DFT results

Al<sub>2</sub>GaP<sub>2</sub>As (No. 156), (11-20) surface, 7.9 Å thin film; PBEsol; conduction band minimum below the vacuum level: 4.30 eV
SiGe (No. 166), (11-20) surface, H-capped slab of thickness 3.9 Å; PBEsol; nucleus-to-nucleus film thickness excluding hydrogen atoms: 1.961 Å; shortest distance between non-H atoms: 2.343 Å